Computed values

polar orthorhombic (Pca21) ZrO2 with Ga on 6.25% of the cation sites and compensating vacancies on 1.56% of the O sites, (001) film at +2% biaxial strain, one quasi-random Zr30Ga2O63 cell, single domain, axis 1 the long one and 3 along the polarization as counted from fluorite
functional: r2SCAN+rVV10
remark: not checked against measurements
substrate-clamped piezoelectric constant d33,f in the out-of-plane direction: -5.24 pm/V

polar orthorhombic (Pca21) ZrO2 with Y on 6.25% of the cation sites and Ta on 6.25% of the cation sites, (001) film at +2% biaxial strain, one quasi-random Zr28Y2Ta2O64 cell, single domain, axis 1 the long one and 3 along the polarization as counted from fluorite
functional: GGA-PBEsol
remark: not checked against measurements
substrate-clamped piezoelectric constant d33,f in the out-of-plane direction: -6.96 pm/V